DFT results

We ran rev-vdW-DF2//r2SCAN+rVV10 on the etch step (*N)2(*NH)Si(NH2) + HI(g) → (*N)2(*NH)SiI + NH3(g) (HI replacing NH2) on β-Si3N4 (0001) slab with 6.0 surface NH2 and 6.0 surface NH per square nanometer (1.50 nm² surface cell) (remark: not checked against measurements; a proton is already shared or passed in the adsorbed state) and found that its adsorption energy E_ads prior to reaction, with negative values for exothermic adsorption is -1.12 eV.

We ran RPBE//r2SCAN+rVV10 on the reaction Y-O-H* + ZnEt2 → Y-O-ZnEt* + C2H6 (next cycle's ligand exchange; following O-H* + YCp3 → O-Y(C5H5)2* + CpH and then O-Y(C5H5)2* + H2O → O-Y(C5H5)(OH)* + CpH and then O-Y(C5H5)(OH)* + H2O → O-Y(OH)2* + CpH; the grafted Y is bonded to three O and one OH of the surface) on α-cristobalite SiO2(101) with 4.9 single silanols per nm² (1.63 nm² cell) (remark: not checked against measurements; a surface group had already gained or lost an atom, unlike in the equation; the reference surface relaxed to a lower form; the starting fragment isn't quite the equation's) and found that its binding energy of the reactant to the surface (negative if bound) is 0.26 eV, its reaction energy with reactants and products at infinite separation is -0.72 eV, its pre-desorption reaction energy E_rxn (vs. separated reactants) is -0.47 eV and its energy change on desorption of the product molecule (adsorbed → gas) is -0.25 eV.